Simulation summary

* SiI<sub>3</sub>N(CH<sub>3</sub>)<sub>2</sub>* → N(CH<sub>3</sub>)<sub>2</sub>* + SiI<sub>3</sub>* on the Si-terminated (10-11) surface of hexagonal MoSi<sub>2</sub>: rev-vdW-DF2 stretched N-Si bond length in the TS geometry (bond breaking) 2.65 Å, rigid-slab imaginary frequency at the first-order saddle point, given as a positive number 29 cm⁻¹, net Bader charge of the adsorbate at the transition state -0.79 e, zero-point vibrational energy correction to the forward reaction barrier -0.04 eV
* SiF<sub>2</sub>N(CH<sub>3</sub>)<sub>2</sub>(ads) → N(CH<sub>3</sub>)<sub>2</sub>(ads) + SiF<sub>2</sub>(ads) on NiSi(010) (Ni–Si termination, axis order b < a < c): rev-vdW-DF2 stretched N-Si bond length in the TS geometry (bond breaking) 2.46 Å, rigid-slab imaginary frequency at the first-order saddle point, given as a positive number 162 cm⁻¹, net Bader charge of the adsorbate at the transition state -0.68 e, zero-point vibrational energy correction to the forward reaction barrier -0.05 eV
* bond-breaking step SiI<sub>2</sub>N(CH<sub>3</sub>)<sub>2</sub>* → N(CH<sub>3</sub>)<sub>2</sub>* + SiI<sub>2</sub>* on C54-TiSi<sub>2</sub>(131) (a < b < c) terminated in Si/Ti: rev-vdW-DF2 (remark: further bonds break past the saddle) stretched N-Si bond length in the TS geometry (bond breaking) 3.46 Å, rigid-slab imaginary frequency at the first-order saddle point, given as a positive number 28 cm⁻¹, net Bader charge of the adsorbate at the transition state -0.89 e, zero-point vibrational energy correction to the forward reaction barrier -0.07 eV